Calculated properties

crystal & symmetry & system & functional & result \\
\hline
monoclinic ZnRhO₃ (001) & C2/m & slab: large & DFT (r2SCAN) & adsorption energy of O by r2SCAN 3.65 eV; adsorption energy of OOH by r2SCAN 3.99 eV; adsorption energy of O less that of OOH by r2SCAN -0.34 eV \\
tetragonal zirconium silicate & I4₁/amd & - & DFT (r2SCAN) & elongation of the equilibrium shape 1.44; flatness of the equilibrium shape 1; share of the equilibrium shape on its main form of face 54 %; mean surface energy of the equilibrium shape 1.31 J/m²; formation energy of a 5 nm particle -3.301 eV per atom; sphericity of the equilibrium shape 0.89 \\
monoclinic OsSbS & P2₁ & - & r2SCAN+rVV10 & bulk modulus 157 GPa \\
rhombohedral Ir₃Cu₂Ga₇ & R3m & no spin & DFT (r2SCAN) & formation energy -0.35 eV per atom \\